SevenNet-0 (machine-learned potential) gives GeTi2O6 (space group C2) a shear modulus (Hill average) of 16.52 GPa, a Young's modulus (Hill average) of 37.48 GPa, a Poisson's ratio (Hill average) of 0.135, a longitudinal speed of sound in a polycrystal of 3.841 km/s, a transverse speed of sound in a polycrystal of 2.496 km/s and an elastic Debye temperature of 308.7 K. PET-OMat-S (machine-learned potential) gives orthorhombic Sc2NbVMg4Sb4 (space group C222, orthorhombic) (remark: without LO-TO splitting) a highest zone-center phonon of 316 cm-1. PBEsol predicts that rhombohedral CoNi2Al (space group R-3m, rhombohedral) has a density of states within about 0.2 eV of the Fermi level of 0.946 states/eV per atom, a mean Fermi velocity of 2.941 10⁵ m/s, a spin polarisation near the Fermi level of -43.77 % and a largest spin moment on one atom of 1.638 μB. LDA gives trigonal SbBN2 (space group P-3m1, trigonal) (ε_[0001] = +3%, uniaxial) a hole mass (harmonic mean over directions) of 0.561 m_e. HSE03 predicts that tetragonal Mg3In2O5F2 (space group I4/mmm, tetragonal) has a theoretical smallest direct gap of 2.290 eV. PBE predicts that a freestanding sheet of W2NbS5Se has a mean distance to the nearest neighbour of 2.436 Å, a height between the outermost atoms of 3.296 Å, a lattice constant a of 3.274 Å, a lattice constant b of 17.02 Å and a mean distance from the Nb site to its 6 nearest neighbours of 2.490 Å. Measurements on unstrained NiAl (CsCl structure, Pm-3m) find a band gap of 0 eV (metallic, no gap). PBE gives B2 nickel monoaluminide (space group Pm-3m, cubic) (+0.75% (111) biaxial strain) a theoretical band gap of 0.0 eV. AM05 predicts that rhombohedral VAlO3 (space group R32, rhombohedral) (+1.5% (0001) biaxial strain) has a theoretical band gap of 0.0 eV. PBE+D3(BJ) gives trigonal Ga4Se3S (space group P3m1, trigonal) a theoretical band gap of 1.0 eV. PBE+U gives rhombohedral Fe3SbO4F3 (space group R32, rhombohedral) a largest spin moment on one atom of 3.750 μB. PBEsol predicts that tetragonal BaFeHfO4 (space group I4mm, tetragonal) has a magnetic moment of 0.3 μB/atom. LAK predicts that Na3LiZn2S4 (space group Imm2) has a theoretical smallest direct gap of 2.493 eV. SevenNet-l3i5+D3(BJ) (machine-learned potential) predicts that WMoS2Se2 (space group Pm) (-3% biaxial strain in the (001) plane) has a volume of 17 Å³/atom. Measurements on MnSe2 (Pa-3) find a formation enthalpy of -40 kcal/mol. PET-OMat-S (machine-learned potential) gives orthorhombic manganese diselenide (space group Pnma, orthorhombic) a formation energy of -0.4 eV/atom. PBEsol gives hexagonal LiCo2 (space group P6_3/mmc, hexagonal) (spin polarisation off) (remark: doubtful) a density of states within about 0.4 eV of the Fermi level of 1.602 states/eV per atom. PBEsol predicts that rhombohedral MgZn4O5 (space group R3m, rhombohedral) (-1.5% (0001) biaxial strain) has an electron effective mass of 0.19 m_e. PBEsol gives monoclinic CoNi2Pt (space group P2/m, monoclinic) a density of states within about 0.2 eV of the Fermi level of 1.296 states/eV per atom, a mean Fermi velocity of 2.691 10⁵ m/s, a spin polarisation near the Fermi level of -70.82 % and a largest spin moment on one atom of 1.830 μB. Measurements on PbSe (Fm-3m) find a smallest direct gap of 0.29 eV (rocksalt, 300 K). r²SCAN+rVV10 predicts that rock-salt PbSe (space group Fm-3m) has a theoretical smallest direct gap of 0.563 eV. PET-OMAD-S (machine-learned potential) gives orthorhombic Al2B2N3As (space group Amm2, orthorhombic) a lowest optical phonon at the zone centre (negative if imaginary) of -284.2 cm⁻¹. r²SCAN predicts that Ga5AlSb6 (space group P3m1) (at 6 GPa) has a change in volume of -8.594 %. PBE+U predicts that orthorhombic GdMn4Fe2Sn6 (space group Cmm2, orthorhombic) has a lattice constant a of 5.458 Å, a lattice constant b of 9.501 Å and a lattice constant c of 9.007 Å. r²SCAN predicts that La2YAlO6 (space group Amm2) (remark: doubtful: it includes the strain energy of another functional's geometry) has a formation energy of -3.6 eV/atom. MACE-MPA-0 (machine-learned potential) predicts that tetragonal Ti2RhAl (space group P4/mmm, tetragonal) (remark: doubtful: it relaxed to a cell whose proportions differ from the given one's by over 8%) has a lowest optical phonon at the zone centre (negative if imaginary) of 108.0 cm⁻¹. PBE0 predicts that tetragonal dipotassium nickel tetrafluoride (space group I4/mmm, tetragonal) has a theoretical band gap of 7.1 eV.